When CrMnAl2 (P4/mmm) is calculated with HSEsol, the calculated band gap is 0.00 eV. When InGa7Te2Se6 (#156) (pressure: 6 GPa) is calculated with BEEF-vdW, the calculated band gap is 0.00 eV.